Ni5NaAs3 (Cmcm) by r2SCAN → heat of formation -0.4 eV/atom
spinel In2ZnO4 (Fd-3m) by r2SCAN → heat of formation -1.8 eV/atom
BaSrCaWO6 (Cm) by r2SCAN → heat of formation -3.1 eV/atom
RuTi8Ga7F48 (P-1) by r2SCAN+U → heat of formation -3.2 eV/atom
ZnHg3Te4 (P-43m) by HSE06+D3 → heat of formation -0.3 eV/atom
NbZr5C6 (C2/m) by r2SCAN → heat of formation -1.0 eV/atom
SrSiTeO6 (P312) by r2SCAN+rVV10 → heat of formation -2.4 eV/atom
Ca7Zr8SnB16O48 (R-3) by PBE0 → heat of formation -3.0 eV/atom
Ru2PuCa2 (I4/mmm) by r2SCAN → heat of formation -0.1 eV/atom
AlNb2C MAX phase (P63/mmc) by PBEsol → heat of formation -0.6 eV/atom
ZnGa2GeN4 (Pmn21) by HSE06 → heat of formation -0.4 eV/atom
Ag3Zr2 (P4/nmm) by r2SCAN+rVV10 → heat of formation -0.1 eV/atom